1. TaPt (space group P4/mmm), (110) surface, 17.8 Å film: BEEF-vdW density of states within about 0.2 eV of the Fermi energy 0.730 states/eV per atom
2. YMo2Si2C (space group P4/mmm), Ga substituting for Si, 1 in 16: MACE-MPA-0 (machine-learned potential) substitutional energy 0.18 eV
3. WAs2 (space group C2/m), Nb substituting for W, 1 in 12: hybrid DFT (HSE06) substitutional energy -1.57 eV
4. YNiCuZn (space group R3m, #160), (11-20) surface, 4.1 Å thick film: hybrid DFT (HSE06) calculated band gap Eg 0.00 eV
5. Mg2MnAu9 (space group P4/mmm), neutral N interstitial, 24-atom cell: DFT (PBEsol) density of states within about 0.4 eV of the Fermi energy 0.353 states/eV per atom, DOS spin polarization near EF -20.77 %, total spin magnetic moment of the cell 8.887 μ_B, highest spin moment of any atom 4.135 μ_B
6. RbAuBr4 (space group P21/c, #14), (001) surface, 13.1 Å thick film: mBEEF ionization potential 7.27 eV
7. AlGaGeO5 (space group Cmc21): DFT (r2SCAN) calculated density 5.017 g/cm³, average distance from each atom to its closest neighbor 1.850 angstrom, cell parameter a 3.617 angstrom, unit-cell edge length b 9.580 angstrom, lattice parameter c 9.527 angstrom, mean bond length at the Ga site for 6-fold coordination 2.006 angstrom
8. NbPt3 (space group I4/mmm, #139), neutral boron at an interstitial site (B(i)), 36-atom host supercell: DFT (r2SCAN) density of states within about 0.4 eV of the Fermi energy 0.527 states/eV per atom